Computed values

beta-trisilicon tetranitride, aluminum substituting for silicon, charge 0, spin 1/2, about Cs symmetry, nucleus: N with 2 Si at 1.77 Å and 1 Al at 1.91 Å, with the most spin | DFT-HSE06 | p-orbital spin population in the atom's PAW sphere 0.461 electrons
rutile stannic oxide, manganese interstitial, growth conditions chosen to minimise the dopant's formation energy, Mn chemical potential -1.28 eV referenced to the element | r²SCAN with HSE06 band edges (remark: a lower state may be missing; not checked against measurements) | charge-state +2 formation energy (E_F at the VB maximum) -2.99 eV
third intermediate in the aqueous cleavage of the Si-N bond of SiF3-NHSiH3 (a cluster model of silicon nitride) by F⁻, 3 further explicit waters, etchant at 1 mol/L, associative path; at this point: adduct | B3LYP-D4/C-PCM | Si(central)–N(leaving) bond length 1.987 angstrom | silicon–oxygen distance in the new bond 1.748 angstrom | bond angle between the newly attached and departing groups 89 °
dissociative electron attachment to gas-phase HfCl3(OH) yielding Cl⁻ and HfCl2(OH) | PBE0-D3(BJ)//ωB97X-D3(BJ) (remark: not checked against measurements) | thermochemical threshold E_th(0 K) 1.70 eV